PbSiGe2 [Pmm2], +0.75% (001) biaxial strain by PBEsol => computed band gap 0.0 eV